Simulation summary

formula & case & theory & remark & decadic logarithm of the gas permeability coefficient in mol·m⁻¹·s⁻¹·Pa⁻¹ for that cell at infinite dilution and 200 °C & decadic logarithm of the gas permeability coefficient in mol·m⁻¹·s⁻¹·Pa⁻¹ for that cell at infinite dilution and 400 °C \\
\hline
a-SiCN:H with 21 at.% H (modeled as Si46N32C26H28) & one NH3 molecule, single-cell bottleneck in a ring containing 11 silicon, 5 carbon and 6 nitrogen atoms, center-to-nearest-atom distance 1.79 Å in the pristine glass, closest approach 1.85 Å between H and N & transition-state theory on r2SCAN+rVV10 & not checked against measurements; the glass is a bond-switching model; for the intact gas, which may also react with the glass; uncertain by an order of magnitude or more; a real film may be far more permeable & -20.4 & -18.8 \\